Within GW (G₀W₀@r²SCAN), PdF2-type nickel fluoride (↑↑↓↓ spin order) (remark: doubtful: the step to a band edge, which was taken from another method's bands, may not hold here) is found to have a calculated band gap of 6.49 eV. In experiments on NiF2 (P42/mnm), the band gap is 9.0 eV.